Simulation summary

CsSm₂CuSe₄ [Cmcm] by r2SCAN+rVV10 => rms displacement along one axis at 298 K (Cs) 0.116 Å, rms displacement along one axis at 298 K (Sm) 0.094 Å, rms displacement along one axis at 298 K (Cu) 0.124 Å, rms displacement along one axis at 298 K (Se) 0.098 Å